Simulation summary

r2SCAN+rVV10 run on NiCuTe in P4/nmm, (001)-oriented surface, slab thickness = 17.3 Å finished: surface energy = 0.7 J m⁻²
PBEsol run on MgY4Zn2Al in R-3m, (10-10)-oriented surface, slab thickness = 7.3 Å finished: average DOS within approximately ±0.2 eV of the Fermi level = 1.095 states/eV per atom
HISS run on Sr2SbSnP in P21/m, (010)-oriented surface, slab thickness = 4.4 Å finished: theoretical VBM–CBM gap = 1.2 eV
optB86b-vdW run on NbW3 in Fm-3m, (110)-oriented surface, slab thickness = 9.0 Å finished: work function Φ = 4.8 eV
r²SCAN run on Rh4Pd in Immm, (001) surface, 13.5 Å film finished: average nearest-neighbour interatomic distance = 2.613 Å, film thickness measured between the outermost atomic centers = 11.93 Å, shortest interatomic distance = 2.582 Å
HSEsol run on IrGe4 in Ccce finished: average DOS within approximately ±0.2 eV of the Fermi level = 0.263 states/eV per atom
PBEsol+D3(BJ)+SOC run on Ti2Ga5 in P4/mbm, (100)-oriented surface, slab thickness = 13.6 Å finished: average DOS within approximately ±0.2 eV of the Fermi level = 0.816 states/eV per atom
HSE06 run on CaTaN2 in R-3m, (10-10) surface, 9.1 Å film finished: average DOS within approximately ±0.2 eV of the Fermi level = 0.294 states/eV per atom